LDA gives Zn-doped layered hexagonal BeO (4.17% of cation sites, layers held flat) (unstressed, disorder represented by a single Be₄₆Zn₂O₄₈ quasirandom cell) (remark: the same calculation in HSE06 missed its lab check) a calculated E_gap (counting any defect levels) of 5.87 eV.